Simulation summary

hybrid DFT (HSE06) gives a Si vacancy close to the interface of a Si<sub>0.5</sub>Ge<sub>0.5</sub> epilayer pseudomorphically strained to Si(001) (d<sub>int</sub> = 7.7 Å in Si<sub>0.5</sub>Ge<sub>0.5</sub> (interface #1), 1NN shell: 2 Ge, 2 Si) (remark: one site in one model; this method missed its lab check) a vertical transition level relative to the valence band maximum of Si<sub>0.5</sub>Ge<sub>0.5</sub>, q = -2 → -1 of 0.43 eV, a Franck-Condon relaxation energy in charge state -1 after the vertical transition from -2 of 0.21 eV and a mass-weighted structural difference between the equilibrium geometries in charge states -1 and -2 of 5.2 amu^½ Å.